amorphous HfO2 film surface with an areal OH density of 6.7/nm², reaction [C5HF6O2]* + HfCp(NMe2)3 → NMe2* + [C5HF6O2]Hf(C5H5)(NMe2)2* (HfCp(NMe2)3 = (cyclopentadienyl)tris(dimethylamido)hafnium) at a full inhibitor layer of hexafluoroacetylacetone (enol) (bound by Hhfac + OH* → C5HO2F6* + H2O; 2.5 per nm²), less one molecule per cell,, A = 1.19 nm², P = 10 Pa by transition-state theory on HSE06-D3(BJ)//r2SCAN+rVV10 (remark: not checked against measurements; from a constrained structure, not a true saddle; one patch of a glass that a learned potential made; the reference layer relaxed to a lower form; with estimated vibrations) => log10 of the rate constant from the adsorbed state in s⁻¹ at 250 °C -13.5
a-TiO2 (OH coverage 4.1 nm⁻²) after Ru(dmbd)(CO)3(g) → Ru(dmbd)(CO)2(ads) + CO(g), reaction Ru(dmbd)(CO)2* + H2 → RuH(CO)2(dmbd·H)* (and then RuC8H12O2 leaves to the gas), A = 1.46 nm², P = 10 Pa by transition-state theory on optB88-vdW//r2SCAN+rVV10 (remark: not checked against measurements; a lower path may exist; one patch of a glass that a learned potential made; the saddle may be that of another motion) => log10 of the rate constant from the adsorbed state in s⁻¹ at 250 °C 6.7
0.25 ML O(hcp)/Ru(0001) in the (2×2) phase, reaction aniline → C6H7N* (in which its C bonds to the surface's O), A = 1.01 nm², P = 10 Pa by transition-state theory on optB88-vdW//r2SCAN+rVV10 (remark: r2SCAN+rVV10 missed its lab check on sticking probabilities; with estimated vibrations) => log10 of the rate constant from the adsorbed state in s⁻¹ at 250 °C 0.8
amorphous Si3N4 with 4.3 NH2 and 4.3 NH per 100 Å² of surface, reaction N-H* + AlMe2(OiPr) → N-AlMe(OiPr)* + CH4 (AlMe2(OiPr) = isopropoxodimethylaluminium), A = 1.16 nm², P = 10 Pa by transition-state theory on optB88-vdW//r2SCAN+rVV10 (remark: r2SCAN+rVV10 missed its lab check on sticking probabilities; its edge-sharing tetrahedra may be unusually reactive; one patch of a glass that a learned potential made; the slab has a lower form; with estimated vibrations) => log10 of the rate constant from the adsorbed state in s⁻¹ at 250 °C 0.8
bare W(110), reaction HfI4 → HfI4* (between the inhibitors) at a full inhibitor layer of pyridine (bound by pyridine → C5H4N* + ½ H2; 4.7 per nm²), less one molecule per cell,, 1.48 nm² cell, gas at 10 Pa by transition-state theory on optB88-vdW//r2SCAN+rVV10 (remark: not checked against measurements; from a constrained structure, not a true saddle; the inhibitors move aside, over an unknown barrier; the top may be a constrained point on the way into the layer; with estimated vibrations) => log10 of the rate constant from the adsorbed state in s⁻¹ at 250 °C 9.4
TiN(100) (clean surface), reaction Mo(PhEt)2 → C16H19Mo* + H* (by C-H scission, on the surface's metal atoms; Mo(PhEt)2 = bis(ethylbenzene)molybdenum) at a full inhibitor layer of butanethiol (bound by BuSH → C4H9S* + ½ H2; 5.6 per nm²), less one molecule per cell,, A = 1.78 nm², P = 10 Pa by transition-state theory on optB88-vdW//r2SCAN+rVV10 (remark: not checked against measurements; a structure isn't fully relaxed; from a constrained structure, not a true saddle; its electronic state is in doubt; the reference layer relaxed to a lower form; with estimated vibrations) => log10 of the rate constant from the adsorbed state in s⁻¹ at 250 °C -19.5
bare Mo(110), reaction HfCp(OMe)3 → Hf(OMe)3* + C5H5* (HfCp(OMe)3 = (cyclopentadienyl)trimethoxohafnium), 1.12 nm² cell, gas at 10 Pa by transition-state theory on optB88-vdW//r2SCAN+rVV10 (remark: r2SCAN+rVV10 missed its lab check on sticking probabilities; from a constrained structure, not a true saddle; with estimated vibrations) => log10 of the rate constant from the adsorbed state in s⁻¹ at 250 °C 4.1
amorphous Al2O3 film surface with an areal OH density of 7.2/nm², reaction [C2H3O2]* + WF6 → F* + [C2H3O2]WF5* at a full inhibitor layer of acetic acid (bound by AcOH + OH* → C2H3O2* + H2O; 5.4 per nm²), less one molecule per cell,, A = 1.11 nm², P = 10 Pa by transition-state theory on HSE06-D3(BJ)//r2SCAN+rVV10 (remark: not checked against measurements; one patch of a glass that a learned potential made; the reference layer relaxed to a lower form; the slab has a lower form; with estimated vibrations) => log10 of the rate constant from the adsorbed state in s⁻¹ at 400 °C 4.9
methylated a-SiO2 slab modeling SiOCH, bearing 2.8 Si-CH3 groups and 1.4 OH groups per nm², reaction O-H* + Ru(dmbd)(CO)3 → O-Ru(CO)3(dmbd·H)* (Ru(dmbd)(CO)3 = tricarbonyl(2,3-dimethylbutadiene)ruthenium) at a full inhibitor layer of (dimethylamino)trimethylsilane (bound by SiMe3(NMe2) + H* → SiC3H9* + C2H7N; 0.7 per nm²), A = 1.45 nm², P = 10 Pa by transition-state theory on optB88-vdW//r2SCAN+rVV10 (remark: not checked against measurements; an unconfirmed saddle; one patch of a glass that a learned potential made; the slab may have a lower form; with estimated vibrations) => log10 of the rate constant from the adsorbed state in s⁻¹ at 250 °C -4.7
pristine Co(0001), reaction Hf(NMe2)4 → Hf(NMe2)3* + NMe2* (Hf(NMe2)4 = tetrakis(dimethylamido)hafnium) at a full inhibitor layer of acetic acid (bound by AcOH → C2H3O2* + ½ H2; 6.8 per nm²), A = 1.47 nm², P = 10 Pa by transition-state theory on optB88-vdW//r2SCAN+rVV10 (remark: not checked against measurements; a structure isn't fully relaxed; from a constrained structure, not a true saddle; the inhibitors move aside, over an unknown barrier; with estimated vibrations) => log10 of the rate constant from the adsorbed state in s⁻¹ at 250 °C -23.3
amorphous Ta2O5 film surface with an areal OH density of 4.7/nm², reaction Ru(tmm)(CO)3 → Ru(tmm)(CO)2* + CO (Ru(tmm)(CO)3 = tricarbonyl(trimethylenemethane)ruthenium) at a full inhibitor layer of ethanol (bound by EtOH + OH* → C2H5O* + H2O; 4.7 per nm²), A = 1.27 nm², P = 10 Pa by transition-state theory on HSE06-D3(BJ)//r2SCAN+rVV10 (remark: not checked against measurements; a surface atom is drawn up, over an unknown barrier; from a constrained structure, not a true saddle; one patch of a glass that a learned potential made; the slab has a lower form; with estimated vibrations) => log10 of the rate constant from the adsorbed state in s⁻¹ at 250 °C -23.3
a-WO3 surface (4.1 OH nm⁻²) representing the native oxide of tungsten, reaction Hf(NEtMe)4 → Hf(NEtMe)3* + NEtMe* (Hf(NEtMe)4 = tetrakis(ethylmethylamido)hafnium), A = 1.46 nm², P = 10 Pa by transition-state theory on optB88-vdW//r2SCAN+rVV10 (remark: r2SCAN+rVV10 missed its lab check on sticking probabilities; from a constrained structure, not a true saddle; one patch of a glass that a learned potential made; with estimated vibrations) => log10 of the rate constant from the adsorbed state in s⁻¹ at 250 °C 10.0
m-ZrO2(-111) hydroxylated with 4.5 bridging OH nm⁻², reaction [C6H6N]* + Ru(EtCp)2 → EtCp* + [C6H6N]Ru(EtCp)* (Ru(EtCp)2 = bis(ethylcyclopentadienyl)ruthenium) at a full inhibitor layer of aniline (bound by aniline + OH* → C6H6N* + H2O; 2.3 per nm²), A = 1.33 nm², P = 10 Pa by transition-state theory on HSE06-D3(BJ)//r2SCAN+rVV10 (remark: not checked against measurements; from a constrained structure, not a true saddle; with estimated vibrations) => log10 of the rate constant from the adsorbed state in s⁻¹ at 250 °C -6.8